Calculated properties

1. gaseous InH3(C2H4), name: (ethylene)trihydridoindium: G0W0@ωB97X-D3(BJ)//ωB97X-D3(BJ) IE of occupied level 1, numbered from the top with degenerate levels merged 10.2 eV
2. gaseous YFCl2, name: dichlorofluoroyttrium: G0W0@ωB97X-D3(BJ)//ωB97X-D3(BJ) (remark: not checked against measurements) IE of occupied level 1, numbered from the top with degenerate levels merged 11.8 eV, IE of occupied level 2, numbered from the top with degenerate levels merged 12.0 eV, IE of occupied level 3, numbered from the top with degenerate levels merged 12.3 eV, IE of occupied level 4, numbered from the top with degenerate levels merged 12.8 eV, IE of occupied level 5, numbered from the top with degenerate levels merged 14.7 eV, IE of occupied level 6, numbered from the top with degenerate levels merged 24.1 eV